Computed values

Crystal, Space group, Case, Theory, Remark, Result
GeN4SnZn2, Pc, uniaxially strained by -0.75% along [001], PBE, -, "energy relative to the unstrained cell 0.498 meV/atom; uniaxial stress, positive in tension -1.543 GPa"
Al2NP, R3m, -0.75% biaxial strain parallel to (0001), PBE+D3(BJ), -, "energy relative to the unstrained cell 1.188 meV/atom; mean in-plane stress, positive in tension -1.632 GPa"
AgCu, P3m1, -0.75% biaxial strain parallel to (11-20), r²SCAN, doubtful, energy relative to the unstrained cell 0.754 meV/atom
Al2CoIr, P4/mmm, uniaxially strained by +0.8% along [100], CHGNet 0.3.0 (machine-learned potential), -, "energy relative to the unstrained cell 0.235 meV/atom; uniaxial stress, positive in tension 0.838 GPa"
Ba3O9SrTa2, P-3m1, -1% biaxial strain parallel to (11-20), SevenNet-l3i5 (machine-learned potential), -, "energy relative to the unstrained cell 1.640 meV/atom; mean in-plane stress, positive in tension -1.667 GPa"
Cd4SSeTe2, Pm, "+3% biaxial strain in the (001) plane, other dimensions held", PBEsol, -, "energy relative to the unstrained cell 16.31 meV/atom; mean in-plane stress, positive in tension 2.707 GPa"
cubic strontium titanate, -, +2% biaxial strain parallel to (001), PET-MAD-S 1.6 (machine-learned potential), -, "energy relative to the unstrained cell 10.28 meV/atom; mean in-plane stress, positive in tension 6.677 GPa"
Ce2Al2GeSi, Imm2, +1% uniaxial strain along [001], MACE-MPA-0 (machine-learned potential), -, "energy relative to the unstrained cell 0.920 meV/atom; uniaxial stress, positive in tension 1.349 GPa"
rhombohedral barium titanate, -, +1% biaxial strain parallel to (0001), WC, -, "energy relative to the unstrained cell 2.742 meV/atom; mean in-plane stress, positive in tension 3.345 GPa"
MnO8Ru3, C2/m, -1.5% biaxial strain parallel to (001), PET-OMat-S (machine-learned potential), -, "energy relative to the unstrained cell 4.078 meV/atom; mean in-plane stress, positive in tension -4.079 GPa"
brookite titanium dioxide, Pbca, +0.8% biaxial strain parallel to (010), Buckingham (force field), -, "energy relative to the unstrained cell 0.809 meV/atom; mean in-plane stress, positive in tension 1.540 GPa"
SiO2 (silica), P1, -2.4% biaxial strain parallel to (001), Vashishta (force field), -, "energy relative to the unstrained cell 3.191 meV/atom; mean in-plane stress, positive in tension -1.282 GPa"
GaIn2N8Sc5, Cm, uniaxially strained by +1.5% along [100], PET-OMAD-S+D3(BJ) (machine-learned potential), -, "energy relative to the unstrained cell 2.692 meV/atom; uniaxial stress, positive in tension 5.240 GPa"
Zn2STe, P3m1, +3.38% shear strain between [1-100] and [11-20], LDA, -, energy relative to the unstrained cell 2.128 meV/atom; shear stress 0.862 GPa
InLi2Sb, P4/mmm, +1.6% biaxial strain parallel to (001), SCAN, "doubtful: the k-mesh, or the interpolation on it, may be too coarse", "energy relative to the unstrained cell 1.109 meV/atom; mean in-plane stress, positive in tension 0.879 GPa"
Ag (silver), R-3m, uniaxially strained by -3% along [1-100], r²SCAN, doubtful, energy relative to the unstrained cell 4.561 meV/atom
Hf3O8Zr, Pmm2, "(100) biaxial strain, ε∥ = +2.4%, ε⊥ = 0", MACE-MPA-0 (machine-learned potential), -, "energy relative to the unstrained cell 13.25 meV/atom; mean in-plane stress, positive in tension 7.228 GPa"
AsCdPTi, R3m, -1% biaxial strain parallel to (0001), PBEsol, -, "energy relative to the unstrained cell 1.376 meV/atom; mean in-plane stress, positive in tension -0.812 GPa"
PtNi3Al4, P4/mmm, +3.6% shear strain between [001] and [110], PET-MAD-S 1.6 (machine-learned potential), -, energy relative to the unstrained cell 5.550 meV/atom; shear stress 3.946 GPa
Ba2ZrPbO6, P4/mmm, "+3% uniaxial strain along [001], other dimensions held", PBEsol, -, "energy relative to the unstrained cell 9.824 meV/atom; uniaxial stress, positive in tension 6.960 GPa"
anti-CdCl2-type cesium oxide, -, +1% biaxial strain parallel to (0001), PBEsol, -, "energy relative to the unstrained cell 0.438 meV/atom; mean in-plane stress, positive in tension 0.275 GPa"
LaLi3Mn2, P6/mmm, uniaxially strained by +2.4% along [1-100], PET-OMat-S (machine-learned potential), -, "energy relative to the unstrained cell 0.779 meV/atom; uniaxial stress, positive in tension 0.461 GPa"
FeCo2NiB2, Fmm2, -3% biaxial strain in the (100) plane, PET-OMat-S (machine-learned potential), -, "energy relative to the unstrained cell 20.51 meV/atom; mean in-plane stress, positive in tension -12.82 GPa"
Fe2MnNi6Pt3, Pmm2, +1.2% biaxial strain parallel to (100), MACE-MPA-0 (machine-learned potential), -, "energy relative to the unstrained cell 2.888 meV/atom; mean in-plane stress, positive in tension 2.979 GPa"